First-principles data

Formula	Space group	System	Functional	Remark	E_surf [J/m^2]
(001)-oriented Sr₂ZnSbP surface	#36	-	r²SCAN+rVV10	may be polar	0.78
(110)-oriented K₂PdBi₂ surface	#63	-	r²SCAN+rVV10	-	0.30
(320)-oriented Si₂BP surface	#33	-	r²SCAN	may be polar	1.55
(301)-oriented Nb₃Ga₂ surface	#127	-	r²SCAN	-	2.49
(110)-oriented Tl₃VSe₄ surface	#217	-	r²SCAN+rVV10	-	0.28
(100)-oriented tetragonal PTO surface	-	-	GGA-PBEsol	-	0.77
Cs2AgNdBr6	Fm-3m	(100) surface	r²SCAN+rVV10	-	0.27
YScO₂(O₂)	#8	(111̄) surface plane	r²SCAN	-	0.91
(001)-oriented SnSi₃ surface	#115	-	r²SCAN	may be polar	1.06
(112̄)-oriented Mg₂In₆Sn surface	#2	-	r²SCAN	-	0.40
(221̄)-oriented CaCd₂Te₃ surface	#9	-	r²SCAN+rVV10	-	0.42
(331)-oriented half-Heusler MgPdSb surface	#216	-	GGA-PBEsol	-	1.00
(100)-oriented CuGa₂AsTe₂ surface	#119	-	r²SCAN	-	0.52
(211)-oriented MgCdSn₂P₄ surface	#82	-	r²SCAN	-	0.78
(130)-oriented Mg₂CdTe₃ surface	#44	-	r²SCAN+rVV10	-	0.55
Ag2ZnSiS4	Pc	(10-2) surface	r²SCAN	-	0.45
(111)-oriented Mg₆Cu₁₆Si₇ surface	#225	-	r²SCAN	-	1.20
(010)-oriented orthorhombic CaNbO₃ surface	-	-	GGA-PBEsol	-	1.27
(110)-oriented SmPd₂Ge surface	#62	-	r²SCAN	-	1.25
(105̄)-oriented K₄LiNb₅O₁₅ surface	#6	-	r²SCAN	-	0.64
lead(IV) sulfide (PbS₂)	#227	(211) surface plane	r²SCAN	may be polar	0.08
(310)-oriented TaV₄Tc₃ surface	#229	-	r²SCAN	-	3.32
(102)-oriented ZnBeSe₂ surface	#122	-	r²SCAN+rVV10	-	0.62
(001)-oriented Ca₂ScO₃ surface	#71	-	r²SCAN+rVV10	-	0.99
LuAM (Lu₄Al₂O₉)	#14	(201̄) surface plane	r²SCAN+rVV10	-	1.58
(010)-oriented K₂Sn₂S₅ surface	#15	-	r²SCAN+rVV10	-	0.32
SrLaEuNbO6	P-1	(100) surface	r²SCAN	-	0.95
(011̄5)-oriented Li₂SrMg₂ surface	#166	-	r²SCAN	-	0.54
(112̄0)-oriented Sc₂RuZn₃ surface	#194	-	r²SCAN	-	1.51
(010)-oriented ZrVO₄ surface	#13	-	r²SCAN	-	0.98
GSO (gadolinium oxyorthosilicate)	-	(100) surface plane	r²SCAN	-	0.85
ZrBr	R-3m	(0001) surface	r²SCAN+D4	-	0.10